When BeLiSiAsSe2 in #20 is calculated with r²SCAN, the formation energy from the elements is -0.7 eV per atom.
We ran r²SCAN on Hf2InC MAX phase in P63/mmc and found that its shear modulus μ is 102 GPa and its modulus of elasticity in tension is 246 GPa.
When Ni2PaDyB8 in #44 is calculated with r²SCAN, the volume per atom is 10 Å³/atom.
We ran HSE on ZnK4SeS2 in #14 and found that its magnetic moment per atom is 0.0 Bohr magnetons per atom.